Calculated properties

porous organosilicate glass (SiCOH) with two methyl groups to three Si (modelled as Si27C18O45H54), reaction Si-CH3 + CH3OH → Si-OCH3 + CH4 of one molecule with one Si-CH3 bond, at one 1.84 Å bond picked for a low transition state, with the attacked Si bonded to 3 O and 1 C, and the leaving C to 3 H and 1 Si at angles of 110°, 111° and 111° to the bond
functional: transition-state theory on r2SCAN+rVV10
remark: not checked against measurements; the glass is a bond-switching model; no tunnelling or back reaction
log10 of the prefactor in s⁻¹ (including the zero-point term, 900 °C): 12.3

H₁₂Si₁₀₈ model of a-Si:H with 10% H, reaction Si-Si + H2S → Si-SH + H-Si of one molecule with one Si-Si bond, at one 2.39 Å bond selected for its low-energy transition state, attacked Si coordinated to 4 Si, leaving Si to 4 Si at 94°, 120° and 124° to that bond
functional: transition-state theory on r2SCAN+rVV10
remark: not checked against measurements; a learned potential made the glass; other bonds change too; no tunnelling or back reaction
log10 of the prefactor in s⁻¹ (including the zero-point term, 25 °C): 14.3
log10 of the rate constant in s⁻¹ (once the molecule is beside the bond, 400 °C): 7.5
log10 of the prefactor in s⁻¹ (including the zero-point term, 400 °C): 13.4
log10 of the rate constant in s⁻¹ (once the molecule is beside the bond, 900 °C): 9.8
log10 of the prefactor in s⁻¹ (including the zero-point term, 900 °C): 13.2

a-SiO_x with x = 1.5 (simulation cell: Si₄₄O₆₆), reaction Si-O + NH3 → Si-NH2 + H-O of one molecule with one Si-O bond, one bond chosen as representative, 1.63 Å long, coordination 4 O at the attacked Si and 2 Si at the leaving O, angle at that O 156°
functional: transition-state theory on r2SCAN+rVV10
remark: not checked against measurements; the glass is a bond-switching model; no tunnelling or back reaction
log10 of the prefactor in s⁻¹ (including the zero-point term, 25 °C): 12.3
log10 of the rate constant in s⁻¹ (once the molecule is beside the bond, 400 °C): -3.7
log10 of the rate per bond in s⁻¹ (in equilibrium with the gas at 1 bar, 400 °C): -8.4
log10 of the prefactor in s⁻¹ (including the zero-point term, 400 °C): 11.7
log10 of the rate constant in s⁻¹ (once the molecule is beside the bond, 900 °C): 2.6
log10 of the rate per bond in s⁻¹ (in equilibrium with the gas at 1 bar, 900 °C): -2.8

silicon-rich hydrogenated amorphous silicon nitride (SiN:H) with 13% H (modelled as Si52N56H16), reaction Si-H + NH3 → Si-NH2 + H2 of one molecule with one Si-H bond, at one 1.48 Å bond picked as typical, with the attacked Si bonded to H at 1.48, N at 1.75, N at 1.77 and Si at 2.41 Å, and the leaving H to 1 Si
functional: transition-state theory on r2SCAN+rVV10
remark: not checked against measurements; the glass is a bond-switching model; other bonds change too; includes the molecule's move from another atom, where it may react more easily; no tunnelling or back reaction
log10 of the prefactor in s⁻¹ (including the zero-point term, 25 °C): 16.2
log10 of the rate constant in s⁻¹ (once the molecule is beside the bond, 400 °C): -0.8
log10 of the prefactor in s⁻¹ (including the zero-point term, 400 °C): 14.7
log10 of the rate constant in s⁻¹ (once the molecule is beside the bond, 900 °C): 5.4
log10 of the prefactor in s⁻¹ (including the zero-point term, 900 °C): 14.3

BSG oxide with a 4:15 B-to-Si atomic ratio (simulation cell Si₃₀B₈O₇₂), reaction Si-O + H2 → Si-H + H-O of one molecule with one Si-O bond, one bond chosen as representative, 1.63 Å long, coordination 4 O at the attacked Si and 2 Si at the leaving O, angle at that O 124°
functional: transition-state theory on r2SCAN+rVV10
remark: not checked against measurements; the glass is a bond-switching model; no tunnelling or back reaction
log10 of the prefactor in s⁻¹ (including the zero-point term, 25 °C): 8.4
log10 of the rate constant in s⁻¹ (once the molecule is beside the bond, 400 °C): -12.3
log10 of the rate per bond in s⁻¹ (in equilibrium with the gas at 1 bar, 400 °C): -14.2
log10 of the prefactor in s⁻¹ (including the zero-point term, 400 °C): 8.6
log10 of the rate constant in s⁻¹ (once the molecule is beside the bond, 900 °C): -3.5
log10 of the rate per bond in s⁻¹ (in equilibrium with the gas at 1 bar, 900 °C): -5.3

glassy LaAlO₃, reaction Al-O + NH3 → Al-NH2 + H-O of one molecule with one Al-O bond, at one 1.78 Å bond between the attacked Al (bonded to 4 O) and the leaving O (bonded to 2 Al and 2 La, at 99°, 109° and 136° to the bond), selected for its low transition state
functional: transition-state theory on r2SCAN+rVV10
remark: not checked against measurements; a learned potential made the glass; other bonds change too; no tunnelling or back reaction
log10 of the prefactor in s⁻¹ (including the zero-point term, 25 °C): 15.2
log10 of the prefactor in s⁻¹ (including the zero-point term, 400 °C): 14.0
log10 of the prefactor in s⁻¹ (including the zero-point term, 900 °C): 13.6

hydrogenated amorphous silicon carbide (SiC:H) with 42% H (modelled as Si40C44H60), reaction Si-C + CH3OH → Si-OCH3 + H-C of one molecule with one Si-C bond, at one 1.91 Å bond picked for a low transition state, with the attacked Si bonded to 1 H and 3 C, and the leaving C to 1 H and 3 Si at angles of 101°, 103° and 131° to the bond
functional: transition-state theory on r2SCAN+rVV10
remark: not checked against measurements; the glass is a bond-switching model; no tunnelling or back reaction
log10 of the prefactor in s⁻¹ (including the zero-point term, 900 °C): 12.4

amorphous Zn2SiO4, reaction Zn-O + H2 → Zn-H + H-O of one molecule with one Zn-O bond, at one 2.01 Å bond picked for a low product, with the attacked Zn bonded to 5 O, and the leaving O to 1 Si and 2 Zn at angles of 95° and 140° to the bond
functional: transition-state theory on r2SCAN+rVV10
remark: not checked against measurements; a learned potential made the glass; other bonds change too; reducing the cations instead may be far more favourable; no tunnelling or back reaction
log10 of the prefactor in s⁻¹ (including the zero-point term, 25 °C): 12.2
log10 of the prefactor in s⁻¹ (including the zero-point term, 400 °C): 11.9
log10 of the prefactor in s⁻¹ (including the zero-point term, 900 °C): 11.7

glassy As₂Se₃, reaction Se-Se + H2 → Se-H + H-Se of one molecule with one Se-Se bond, d(Se–Se) = 2.36 Å for a single typical bond, attacked Se: 1 Se, 1 As, leaving Se: 1 Se, 1 As, 97° to the bond
functional: transition-state theory on r2SCAN+rVV10
remark: not checked against measurements; a learned potential made the glass; other bonds change too; no tunnelling or back reaction
log10 of the prefactor in s⁻¹ (including the zero-point term, 900 °C): 12.0

a-SiO_x with x = 1.75 (simulation cell: Si₄₀O₇₀), reaction Si-Si + HCl → Si-Cl + H-Si of one molecule with one Si-Si bond, at one representative 2.29 Å bond, attacked Si coordinated to 3 O and 1 Si, leaving Si coordinated to 3 O and 1 Si at 108°, 109° and 111° to that bond
functional: transition-state theory on r2SCAN+rVV10
remark: not checked against measurements; the glass is a bond-switching model; other bonds change too; no tunnelling or back reaction
log10 of the prefactor in s⁻¹ (including the zero-point term, 25 °C): 11.8
log10 of the rate constant in s⁻¹ (once the molecule is beside the bond, 400 °C): -3.6
log10 of the rate per bond in s⁻¹ (in equilibrium with the gas at 1 bar, 400 °C): -7.0
log10 of the prefactor in s⁻¹ (including the zero-point term, 400 °C): 11.9
log10 of the rate constant in s⁻¹ (once the molecule is beside the bond, 900 °C): 3.0
log10 of the rate per bond in s⁻¹ (in equilibrium with the gas at 1 bar, 900 °C): -1.5

glassy La₂Si₂O₇, reaction Si-O + HBr → Si-Br + H-O of one molecule with one Si-O bond, one site chosen for a low-lying TS, d(Si–O) = 1.66 Å, ∠Si–O–Si = 123°, 4 O on the attacked Si, 2 Si on the leaving O
functional: transition-state theory on r2SCAN+rVV10
remark: not checked against measurements; a learned potential made the glass; other bonds change too; the highest of 2 saddles; the molecule is no longer intact at the start; rough, as the saddle's unstable mode wasn't resolved; no tunnelling or back reaction
log10 of the prefactor in s⁻¹ (including the zero-point term, 25 °C): 12.2
log10 of the prefactor in s⁻¹ (including the zero-point term, 400 °C): 12.7
log10 of the prefactor in s⁻¹ (including the zero-point term, 900 °C): 12.8

amorphous Si4O5N2, reaction Si-N + HBr → Si-Br + H-N of one molecule with one Si-N bond, at one 1.73 Å bond picked as typical, with the attacked Si bonded to 2 O and 2 N, and the leaving N to 3 Si at angles of 107° and 129° to the bond
functional: transition-state theory on r2SCAN+rVV10
remark: not checked against measurements; a learned potential made the glass; the highest of 2 saddles; the attacked bond doesn't fully break; no tunnelling or back reaction
log10 of the prefactor in s⁻¹ (including the zero-point term, 25 °C): 12.4
log10 of the rate constant in s⁻¹ (once the molecule is beside the bond, 400 °C): -2.9
log10 of the rate per bond in s⁻¹ (in equilibrium with the gas at 1 bar, 400 °C): -7.0
log10 of the prefactor in s⁻¹ (including the zero-point term, 400 °C): 12.2
log10 of the rate constant in s⁻¹ (once the molecule is beside the bond, 900 °C): 3.4
log10 of the rate per bond in s⁻¹ (in equilibrium with the gas at 1 bar, 900 °C): -1.7